DFT results

Co3MnO4 (I4/mmm, tetragonal); r2SCAN+U, harmonic; lowest optical phonon frequency at Γ from r2SCAN+U (negative if imaginary): 149 1/cm; highest Γ-point phonon frequency without LO-TO splitting (r2SCAN+U): 456 1/cm; lowest vibrational frequency among modes that double the unit cell (r2SCAN with Hubbard U, negative for an unstable mode): 113 1/cm; largest imaginary phonon frequency (r2SCAN+U, reported as negative, 0 if none): 0 1/cm; maximum phonon frequency ω_max calculated with r²SCAN+U: 543 1/cm; centroid of the r2SCAN+U phonon DOS: 286 1/cm
PtSiS (R3, rhombohedral); GW (G0W0@r2SCAN); calculated VBM–CBM gap: 2.0 eV
MgAl2B6 (P6/mmm, hexagonal); r2SCAN meta-GGA; volume per atom: 9 Å³/atom
ScTaN2 (P6_3/mmc, hexagonal); r2SCAN+rVV10; volume per atom: 11 Å³/atom